Calculated properties

Calculations on InGa5N6 (R3) with SevenNet-0 (machine-learned potential) yield an E_f of -0.39 eV/atom.
With LDA, we obtain for hexagonal SiGe (P6₃/mmc, no. 194) a density ρ of 4.849 g/cm^3, a mean NN distance of 2.584 Å, a unit-cell edge length a of 3.687 Å, a lattice constant c of 5.861 Å and a mean bond length between the Si site and its 6 nearest neighbours of 2.584 Å.
Calculations on tetragonal Cu₄OCl₂ (I4/mmm, no. 139) (at 9 GPa) with PBE (remark: doubtful: the gap is so narrow that the bands may be crossed or inverted) yield a calculated E_gap of 0.09 eV.
With PBEsol+D3, we obtain for tetragonal Ga₅NSb₄ (I-4, no. 82) a cell volume per atom of 23.8 Å³ per atom.
With r2SCAN, we obtain for trigonal Pb₃SeTe₂ (P-3m1, no. 164) a density ρ of 8.018 g/cm^3, a mean NN distance of 3.185 Å, a unit-cell edge length a of 4.537 Å, a lattice constant c of 11.10 Å and a mean bond length between the Pb site and its 6 nearest neighbours of 3.209 Å.
With r2SCAN, we obtain for Cd3ZnSe4 (P21) (+0.5% uniaxial strain along [001]) an effective mass of electrons of 0.10 mₑ.
Calculations on SnGeSeTe (Pmn21) (+2% uniaxial strain along [001], other dimensions held) with rev-vdW-DF2 yield a strain energy per atom of 1.100 meV per atom and a uniaxial stress (tension positive) of 0.693 GPa.
Calculations on In4P2AsSb (P-4m2) (+1.5% biaxial strain in the (001) plane, other dimensions held) with PBEsol (remark: without LO-TO splitting) yield a highest optical phonon frequency at Γ of 290 1/cm.